First-principles data

[DFT (r2SCAN)] cobalt manganese sulfide (CoMnS₃) (P2₁/m) (remark: doubtful): shear modulus (VRH average) = 32.03 GPa, VRH Young's modulus = 83.46 GPa, Poisson's ratio (Hill) = 0.303, polycrystalline P-wave velocity = 5.150 km/s, polycrystalline transverse sound velocity = 2.739 km/s, elastic-constant Debye temperature TD = 359.1 K
[DFT (LDA)] TiCu2Al (Fm-3m), (110) surface, 8.4 Å film (remark: doubtful: it includes the strain energy of another functional's geometry): surface energy γ = 2.10 J m⁻²